r²SCAN+rVV10 on rev-vdW-DF2 geometries run on bare Al(111), ordered monolayer of the phosphonic acid C18H39O3P (R-PO(OH)2 → RPO3* + H2, R = octadecyl), 3.63 molecules per nm², 1 per cell (remark: not checked against measurements) finished: work function of the unfunctionalized surface = 4.17 eV
r²SCAN+rVV10 on rev-vdW-DF2 geometries run on bare RuO2(110), ordered monolayer of the amine C18H39N (R-NH2 → RNH2*, R = octadecyl), 3.4 molecules per nm², 2 per cell (remark: not checked against measurements; r2SCAN+rVV10's magnetism here may be an artefact) finished: work function of the unfunctionalized surface = 5.61 eV
optB88-vdW on rev-vdW-DF2 geometries run on clean Ir(111) single-crystal surface, ordered monolayer of the phosphonic acid C2H7O3P (R-PO(OH)2 → RPO3H* + ½ H2, R = ethyl), 4.49 × 10¹⁴ molecules/cm², 2 per cell (remark: not checked against measurements; noisy by about 0.05 eV) finished: work function of the unfunctionalized surface = 5.77 eV
optB88-vdW on rev-vdW-DF2 geometries run on clean Ta(110) single-crystal surface, ordered monolayer of the carboxylic acid C7H5F9O2 (R-COOH → RCOO* + ½ H2, R = 1H,1H,2H,2H-perfluorohexyl), 3.26 × 10¹⁴ molecules/cm², 1 per cell (remark: not checked against measurements; noisy by about 0.05 eV) finished: work function of the unfunctionalized surface = 4.97 eV